{"compound": "Au4Re3Ta6Ti2Hf4 (010)", "space_group": "Cmmm", "method": "PBEsol", "surface energy σ [J/m^2]": 1.41}
{"compound": "Ca2IrN", "space_group": "Cmcm", "system": "(150) surface", "method": "LDA", "surface energy σ [J/m^2]": 0.36}
{"compound": "PdMg2F6 (210)", "space_group": "P4_2/mnm", "method": "r²SCAN", "remark": "may be polar", "surface energy σ [J/m^2]": 0.81}
{"compound": "Al2Zn7Mg12 (001)", "space_group": "Cmmm", "method": "r²SCAN", "surface energy σ [J/m^2]": 0.73}
{"compound": "AcIr2Si2", "space_group": "P21/c", "system": "(011) surface", "method": "r²SCAN", "surface energy σ [J/m^2]": 1.41}
{"compound": "CuNi2Si (114)", "space_group": "I4/mmm", "system": "spin-restricted", "method": "r²SCAN", "surface energy σ [J/m^2]": 1.93}
{"compound": "Sn2MgLi2Se4 (10-17)", "space_group": "R3m", "method": "r2SCAN+rVV10", "surface energy σ [J/m^2]": 0.39}
{"compound": "Ga4IrSr (001)", "space_group": "Pmma", "method": "r²SCAN", "surface energy σ [J/m^2]": 0.86}
{"compound": "Ba2PtAu2", "space_group": "Cmcm", "system": "(010) surface", "method": "PBEsol", "surface energy σ [J/m^2]": 0.28}
{"compound": "Mg6Y6N4Se7Br2F2 (023)", "space_group": "C2/m", "method": "r²SCAN", "surface energy σ [J/m^2]": 0.74}
{"compound": "LaNi4Rh", "space_group": "Cmmm", "system": "(130) surface", "method": "r²SCAN", "surface energy σ [J/m^2]": 1.87}
{"compound": "Al4GeSb2Te (101)", "space_group": "I-42m", "method": "r2SCAN+rVV10", "surface energy σ [J/m^2]": 0.84}
{"compound": "defect chalcopyrite HgGa2S4", "space_group": "I-4", "system": "(101) surface", "method": "r²SCAN", "surface energy σ [J/m^2]": 0.45}
{"compound": "Ca3V12O32B (-213)", "space_group": "P1", "method": "r²SCAN", "remark": "may be polar", "surface energy σ [J/m^2]": 0.61}
{"compound": "SnZn3Li2S6 (001)", "space_group": "P-42_1m", "method": "r²SCAN", "surface energy σ [J/m^2]": 0.51}
{"compound": "ScB3C3 (01-18)", "space_group": "R-3c", "method": "r²SCAN", "surface energy σ [J/m^2]": 1.68}
{"compound": "AlNbTi2 (100)", "space_group": "I4/mmm", "method": "r²SCAN", "surface energy σ [J/m^2]": 2.01}
{"compound": "IrAl3Te6 (3-1-21)", "space_group": "P-31c", "method": "r2SCAN+rVV10", "surface energy σ [J/m^2]": 0.37}
{"compound": "Pb2Lu2O7", "space_group": "Fd-3m", "system": "(310) surface", "method": "r²SCAN", "surface energy σ [J/m^2]": 1.27}
{"compound": "VMo", "space_group": "Pm-3m", "system": "(211) surface", "method": "r²SCAN", "surface energy σ [J/m^2]": 3.15}
{"compound": "NiBe3", "space_group": "Fm-3m", "system": "(111) surface, no spin", "method": "r²SCAN", "surface energy σ [J/m^2]": 2.33}
{"compound": "BeGeN2 (210)", "space_group": "Pna2_1", "method": "r²SCAN", "surface energy σ [J/m^2]": 2.29}
{"compound": "Pt7Ge", "space_group": "Fm-3m", "system": "(331) surface", "method": "r²SCAN", "surface energy σ [J/m^2]": 1.55}
{"compound": "CaY2O2", "space_group": "I4/mmm", "system": "(105) surface", "method": "r2SCAN+rVV10", "surface energy σ [J/m^2]": 0.84}
{"compound": "SnPb2Ca3Te6 (001)", "space_group": "C2/m", "method": "r2SCAN+rVV10", "surface energy σ [J/m^2]": 0.47}
{"compound": "Ba3Lu2O5Cl2", "space_group": "I4/mmm", "system": "(001) surface", "method": "r²SCAN", "surface energy σ [J/m^2]": 0.16}
{"compound": "ordered ThTe1.5Se0.5 (101)", "space_group": "P2_1/m", "method": "r2SCAN+rVV10", "surface energy σ [J/m^2]": 0.65}
{"compound": "BeCo2FeSi2 (100)", "space_group": "Cmmm", "method": "r²SCAN", "surface energy σ [J/m^2]": 1.99}
{"compound": "Cu3Na3As2S6 (110)", "space_group": "I-43m", "method": "r²SCAN", "surface energy σ [J/m^2]": 0.14}
{"compound": "Sc2AgNaO4 (01-13)", "space_group": "P-3m1", "method": "r2SCAN+rVV10", "surface energy σ [J/m^2]": 1.19}
{"compound": "CsZr4Si4Te4", "space_group": "Cmmm", "system": "(010) surface, another cut", "method": "r2SCAN+rVV10", "surface energy σ [J/m^2]": 0.43}
{"compound": "PaThN2 (100)", "space_group": "P4/mmm", "method": "r²SCAN", "surface energy σ [J/m^2]": 1.84}